DFT results

formula & symmetry & case & theory & result & experimental value \\
\hline
CrGe4 & P-3m1 & - & r2SCAN & V/N 21.0 A^3/atom & - \\
Tl3SrBiTe4 & Cm & - & HSE06 with spin-orbit coupling & calculated band gap 0.34 eV & - \\
Sc5Pt2Bi & C2/c, #15 & - & r2SCAN & net magnetization 0.00 Bohr magnetons per atom & - \\
copper bismuth oxide & I4/mmm, #139 & - & HSE06 & calculated minimum direct band gap 2.07 eV; calculated density 9.49 g/cm3; ΔE vs. competing phases 143 meV atom⁻¹ & Bi2CuO4 (P4/ncc): density 8.56 g/cm³ \\
Ag3SbTe4 & P-43m, #215 & - & a learned potential, on a structure that the potential relaxed and DFT didn't & equilibrium volume V_0 from ML force field relaxation only (no DFT relaxation) 31.97 A^3/atom; MLIP formation energy (MLIP-relaxed structure, no DFT relaxation) 0.014 eV/atom; ΔE_MLIP vs. competing phases (MLIP-relaxed, not DFT-relaxed) 102 meV atom⁻¹ & - \\
BaLaCu2O4 & Cmmm, #65 & - & HSE06 & calculated band gap 2.99 eV & - \\
bismuth oxide & P63, #173 & - & r2SCAN & net magnetization 0.00 Bohr magnetons per atom & - \\
SmAlSF4 & C2/m, #12 & - & r2SCAN+rVV10 & V/N 15.3 A^3/atom & - \\
KGeSe3 & Cc, #9 & - & r2SCAN & net magnetization 0.00 Bohr magnetons per atom & - \\
FeHfTe2 & P3m1 & - & r2SCAN & V/N 27.9 A^3/atom & - \\
Cu2CTe3 & P3121, #152 & - & r2SCAN+rVV10 & V/N 25.2 A^3/atom & - \\
Ti2VO6 & P42/mnm, #136 & bands: r2scan, kelvin: 600 & r2SCAN+DMFT on the frontier bands at 600 K & instantaneous on-site magnetic moment along a single axis from dynamical mean-field theory applied to the frontier bands 1 μ_B & - \\